DFT results

compound; space group; method; ρ [g cm⁻³]; energy relative to competing phases [meV per atom]; cohesive energy [eV/atom]; density of states at the Fermi level [per eV per atom]
Nb3WMo; C2/m; r2SCAN+rVV10; 10.99; 3; 6.98; 0.70